1. lithium copper indium telluride (LiCuIn2Te4) (I-4): r²SCAN+rVV10 total magnetic moment per atom 0.00 μ_B/atom
2. Hf3SiO8 (I-42m): HSE06 hybrid DFT calculated smallest direct gap 6.57 eV, calculated electronic band gap Eg with SOC included 6.31 eV
3. intermetallic LiCa2Al3 (R-3m): phonons alone in r²SCAN, at 300 K electron MFP at room temperature from r²SCAN 6.6 nm
4. Zr8C3N4 (C2/m): r2SCAN meta-GGA formation energy -1.49 eV/atom
5. cesium bismuth zinc sulfide (Cs2Bi2ZnS5) (Pnma): r²SCAN+rVV10 maximum acousto-optical figure of merit n⁶p²/(ρv³) for longitudinal sound waves 31.14 10⁻¹⁵ s³/kg, maximum n⁷p²/(ρv) for Brillouin scattering 1033 10⁻⁹ m² s/kg, dn_avg/dP 24.09 10⁻³ per GPa, maximum stress-optic coefficient 32.03 per TPa
6. lanthanum uranium oxide (La6UO12) (R-3): r2SCAN meta-GGA bulk modulus K 127 GPa
7. rock salt barium monotelluride (Fm-3m), wavelength: 248, thickness: 2000, diameter: 80, bias: 5, gap: HSE06, bands: semilocal, electron mobility: 30, permittivity: 13: a device simulation on DFT inputs (remark: with an input set by hand) photodiode electron mobility μn 30.0 cm²/Vs
8. AlB2-type yttrium diboride (P6/mmm): r2SCAN meta-GGA smallest principal value of ħω_p 4.80 eV, middle principal plasma frequency normalised by the highest 1, solar absorptance αs (flat surface) 54 %, light transmittance τv of a layer of thickness 10 nm under daylight illumination 48 %, −Re(ε)/Im(ε) at a wavelength of 250 nm 0.00, optical reflectance for 250 nm light 35 %